1. MgLaNO (Pca2$_{1}$), (100) slab, d$_{slab}$ = 14.2 Å: vdW-DF3-opt1 ionization potential 3.61 eV
2. Hf5TeSe7 (Cm): MACE-MPA-0 (machine-learned potential) formation energy -1.23 eV/atom
3. VAgGa (P4/nmm), Cr substituting for vanadium, substituted fraction x = 1/8: r²SCAN+rVV10 substitution energy 0.50 eV
4. YLuO$_{3}$ (R$\bar{3}$), (0001) slab, d$_{slab}$ = 14.9 Å: PBEsol ionization potential 3.35 eV
5. K$_{3}$Au$_{3}$As$_{2}$ (R$\bar{3}$m), neutral Au-on-As antisite defect, 32-atom supercell: DD-r²SCANH calculated widest gap near the Fermi level 1.246 eV, calculated gap between filled and empty levels 1.246 eV
6. Pt$_{4}$Au (I4/m): HISS calculated band gap 0.00 eV
7. fischesserite Ag$_{3}$AuSe$_{2}$, Sb substituting for Se, substituted fraction x = 1/8: LAK (remark: doubtful: it includes the strain energy of another functional's geometry) substitution energy 1.16 eV
8. MoPd2 (R-3m), (10-11) surface, 11.9 Å film: MEAM (force field) surface energy 1.85 J/m2
9. HfTi2MoN4 (P-3m1): PBEsol lowest optical phonon at the zone centre (negative if imaginary) 94.72 cm⁻¹
10. RbKNaSb (F$\bar{4}$3m), (110) slab, d$_{slab}$ = 5.8 Å: HSE06 electron affinity 1.58 eV
11. zircon-type LuCrO$_{4}$, (110) slab, d$_{slab}$ = 9.9 Å: PBEsol density of states within about 0.2 eV of the Fermi level 0.569 states/eV per atom, spin polarisation near the Fermi level 99.41 %, largest spin moment on one atom 1.043 μB
12. La$_{2}$PdCu$_{3}$Al$_{4}$ (P$\bar{4}$m2), neutral La-on-Cu antisite defect (4-fold site), 40-atom supercell: HSE06 density of states within about 0.4 eV of the Fermi level 0.498 states/eV per atom
13. cesium tetrafluoroantimonate(III) (C2), (100) slab, d$_{slab}$ = 3.8 Å: PBEsol surface energy 0.11 J/m2
14. Ba$_{2}$CuNi$_{3}$P$_{8}$ (P$\bar{4}$m2): r²SCAN volume 17.8 Å³/atom
15. titanite-type CaGe$_{2}$O$_{5}$ (C2/c), Ga substituting for Ge (6-fold site), substituted fraction x = 1/8: r²SCAN substitution energy 1.42 eV
16. Mg4Sc5Au (P4/mmm): r²SCAN+SOC density of states within about 0.4 eV of the Fermi level 0.906 states/eV per atom